Computed values

r2SCAN+rVV10 gives the reaction Ru(tmm)(CO)3 → C7H5O3Ru* + H* (by C-H scission; Ru(tmm)(CO)3 = tricarbonyl(trimethylenemethane)ruthenium) at a full inhibitor layer of ethanol (bound by EtOH → C2H5O* + ½ H2; 4.2 per nm²) on pristine Pt(111) (1.67 nm² cell) (remark: the reference layer relaxed to a lower form) a Bader charge of the reacting Pt atom at the transition state of 0.10 e, a Bader charge of the reacting C atom at the transition state of -0.16 e and a Bader charge of the reacting H atom at the transition state of 0.03 e.